{"compound": "HgInPSe (112̄0) surface", "space_group": "R3m", "system": "thickness t = 12.6 Å", "method": "HISS", "theoretical E_g^dir [eV]": 1.666}
{"compound": "MgCN₂", "space_group": "R3̄m", "system": "Mn substituting for Mg, 1 out of 8", "method": "GAM", "substitutional energy [eV]": 1.2}
{"compound": "La₂PtSn₂", "space_group": "C2/m", "method": "HSE06 hybrid DFT", "DOS near E_F (about ±0.2 eV) [states/eV per atom]": 0.458}
{"compound": "1T'-MoTe₂", "system": "free-standing 2D crystal, thickness of 2 layers", "method": "r2SCAN+D3(BJ)", "cleavage energy [J m-2]": 0.4}
{"compound": "Ag₄Cu (001) surface", "space_group": "C2/c", "system": "thickness t = 9.2 Å", "method": "r2SCAN+rVV10", "remark": "doubtful: it includes the strain energy of another functional's geometry", "surface energy per unit area [J m-2]": 1.2}
{"compound": "Cd2OTe", "space_group": "I-42d", "system": "(110) surface, 4.1 Å film", "method": "GGA-PBEsol", "electron affinity [eV]": 3.8}
{"compound": "Hg₃STe₂ (010) surface", "space_group": "Cmc2₁", "system": "thickness t = 7.7 Å", "method": "DFT-LDA", "electron affinity [eV]": 4.7}
{"compound": "CdFe₂O₄", "space_group": "I4₁/amd", "measured": "CdFe2O4 (Fd-3m): band gap 2.3 eV (n-type electrode)", "method": "HSE06 hybrid DFT", "theoretical largest spacing between adjacent energy levels near the Fermi level [eV]": 3.040, "theoretical HOMO-LUMO energy gap ΔE_HL [eV]": 3.040, "maximum site-projected spin moment [Bohr magnetons]": 4.185}
{"compound": "Sr₂La₂O₅ (001) surface", "space_group": "Cmce", "system": "thickness t = 10.2 Å", "method": "vdW-DF-C09", "ionization potential (IP) [eV]": 3.7}
{"compound": "HfTaSnSe₆", "space_group": "P3m1", "system": "vanadium substituting for Ta, 1 out of 4", "method": "r2SCAN+D3(BJ)", "total magnetic moment per cell [Bohr magnetons]": 2.831, "maximum site-projected spin moment [Bohr magnetons]": 2.137}
{"compound": "Li₃YAs₂", "system": "(101̄0) slab, slab thickness of about 11 Å, surface indexed in the ordered cell", "method": "r2SCAN meta-GGA", "theoretical E_g^dir [eV]": 0.617}
{"compound": "MgVPd₁₄", "space_group": "P4/mmm", "system": "Cu substituting for Pd (site 1 of 5), 1 out of 28", "method": "r2SCAN meta-GGA", "substitutional energy [eV]": 0.0}
{"compound": "enargite-type Cu₃SbS₄", "method": "HSEsol", "DOS near E_F (about ±0.4 eV) [states/eV per atom]": 0.027}
{"compound": "Zn₂In₂S₅", "space_group": "R3m", "method": "PBEsol+D3", "remark": "doubtful: it includes the strain energy of another functional's geometry", "enthalpy of formation [eV atom⁻¹]": -0.7}
{"compound": "Zr₇In", "space_group": "Fm3̄m", "system": "neutral In vacancy, 32-atom simulation cell, In-rich chemical potentials", "method": "r2SCAN meta-GGA", "formation energy [eV]": 3.6}
{"compound": "MgRuGa₂ (010) surface", "space_group": "P2₁/c", "system": "thickness t = 3.7 Å", "method": "GGA-PBEsol", "surface energy per unit area [J m-2]": 1.5}